compound	system	functional	remark	E_seg relative to the most stable site in bulk Mo (negative if bound) [eV]
O_i in bcc Mo at the asymmetric Σ75 GB (3 -4 0)/(2 -11 10), 52.2°	site ranked 104 of 142 from the most stable by a learned potential, 0.67 solute atoms per nm²	PBEsol	not checked against measurements	-0.95